[r²SCAN] AgCd₃Nb₅Ta [Amm2, orthorhombic]: mean density of states in a window of roughly ±0.4 eV centred on E_F = 0.592 states/eV per atom, highest Γ-point phonon frequency of the simulation cell = 225.2 cm-1, E_mix (ref. Ta₆Cd₃Ag and Nb₆Cd₃Ag, both Amm2) = -2.452 meV/atom
[PBEsol] SnCd₂Mg [P4/mmm, tetragonal] (remark: doubtful): Fermi-surface average of v_F = 11.07 10⁵ m/s